Computed values

Within r2SCAN meta-GGA, the coincidence interface of Mo(110) with O-terminated α-quartz SiO2(0001) (matched at 17:6 surface cells, rotated by 4.7°, SiO2 strained by -0.9% and -4.3%) (remark: an idealized interface; the partner is strained, as a thick film wouldn't be; the partner has distorted) is found to have a shortest Mo-O distance across the interface of 2.06 Å and a shortest Mo-Si distance across the interface of 2.78 Å.